First-principles data

PbZrO3 in R3c by r2SCAN+rVV10 with PBEsol's Born charges and ε∞ (remark: not checked against measurements; the cell is polar, so this may be a frozen ferroelectric's response) => static dielectric constant (at 0 K) 75
orthorhombic perovskite SrSnO₃ in Pnma, orthorhombic by r2SCAN+rVV10 with PBEsol's Born charges and ε∞ => static dielectric constant (at 0 K) 16
rhombohedral PbHfO₃ in R3c, rhombohedral by r2SCAN+rVV10 with PBEsol's Born charges and ε∞ (remark: not checked against measurements; the cell is polar, so this may be a frozen ferroelectric's response) => static dielectric constant (at 0 K) 84
NdInO3 in Pnma by LDA => static dielectric constant (at 0 K) 21
Ba3Hf2O7 in I4/mmm by PBEsol => static dielectric constant (at 0 K) 35
orthorhombic NaTaO3 in Pnma by r2SCAN+rVV10 with PBEsol's Born charges and ε∞ (remark: this method missed its lab check; the soft mode is very sensitive to the pseudopotentials) => static dielectric constant (at 0 K) 127
SrZrO3 in Pnma by r2SCAN+rVV10 with PBEsol's Born charges and ε∞ => static dielectric constant (at 0 K) 34
monoclinic Ca₄Ti₃O₁₀ in P2₁/c, monoclinic by PBEsol (remark: the same calculation in r2SCAN+rVV10 missed its lab check; the Ruddlesden-Popper cell can't hold tilts that may lower it) => static dielectric constant (at 0 K) 160
orthorhombic Sr₄Ti₃O₁₀ in Cmce, orthorhombic by r2SCAN+rVV10 with PBEsol's Born charges and ε∞ (remark: this method missed its lab check; functionals disagree over twofold along one direction; the soft mode is very sensitive to the pseudopotentials; its symmetry isn't settled) => static dielectric constant (at 0 K) 185